Formula; Symmetry; Method; Mean Bader charge on strontium atoms [e]; Mean Bader charge on manganese atoms [e]; Mean Bader charge on platinum atoms [e]; Mean Bader charge on germanium atoms [e]
strontium manganese platinum germanide (Sr2MnPt4Ge3); P-4m2; r2SCAN; 1.43; 0.82; -1.12; 0.27